DFT results

Within DFT-r2SCAN, copper [No. 225] (compressive loading in the [100] direction, uniaxial stress state) is found to have a ΔV/V0 at a compressive strain of 8% of -0.5 %, a ΔV/V0 at a compressive strain of 8.3% of -0.5 %, a ΔV/V0 at a compressive strain of 8.6% of -0.5 %, a ΔV/V0 at a compressive strain of 10% of -0.4 % and a ΔV/V0 at a compressive strain of 12% of -0.3 %.

An ordered alloy with scandium at a site fraction x = 1/4 on the aluminum sublattice of aluminum nitride [No. 186] (wurtzite, charge-neutral Al3ScN4 supercell, space group P3m1, Sc occupying entire (0001) planes, uniaxial tension along [0001], other stress components relaxed) was studied in DFT-r2SCAN, where its volume change at 15% tensile strain equals 10.5 %, its volume change at 16.5% tensile strain equals 12.0 %, its volume change at 17.5% tensile strain equals 12.9 %, its volume change at 18.8% tensile strain equals 14.3 % and its volume change at 20% tensile strain equals 16.1 %.